HfO2 (Pca21), Si on Hf's site next to interstitial H, charge 0, spin 1/2, about C1 symmetry, nucleus: O with 1 Si at 1.64 Å and 2 Hf at 2.12 to 2.23 Å, 1.64 Å from the atom with the most spin; HSE06 (remark: this charge is never the stable one; the electron may be partly the host's own); isotropic ¹⁷O hyperfine coupling a: -25.7 MHz; axial ¹⁷O hyperfine coupling b (A∥ = a + 2b): -5.66 MHz; quadrupole coupling eQVzz/h of ¹⁷O: 3.31 MHz; field-gradient asymmetry η: 0.74; net spin on the atom (in its Voronoi cell): 0.032 electrons; net s spin on the atom (in its PAW sphere): 0.003 electrons
sapphire (Al$_{2}$O$_{3}$), defect pair of Ga substituting for Al and Mg substituting for Al, charge +2, spin 3/2, about C1 symmetry, nucleus: O with 4 Al at 1.87 to 2.02 Å, 4.47 Å from the atom with the most spin; r2SCAN on HSE06 geometries (remark: in a test radical the isotropic part was over 25% off the all-electron value); isotropic ¹⁷O hyperfine coupling a: -8.24 MHz; axial ¹⁷O hyperfine coupling b (A∥ = a + 2b): -8.34 MHz
tetragonal GeO$_{2}$, defect pair of N substituting for O and Si substituting for Ge, charge 0, spin 1/2, about C2v symmetry, nucleus: O with 1 Si at 1.80 Å and 2 Ge at 1.89 to 1.93 Å, 2.58 Å from the atom with the most spin, mean of 4 alike; r2SCAN on HSE06 geometries (remark: in a test radical the isotropic part was over 25% off the all-electron value); isotropic ¹⁷O hyperfine coupling a: -4.09 MHz; axial ¹⁷O hyperfine coupling b (A∥ = a + 2b): -3.69 MHz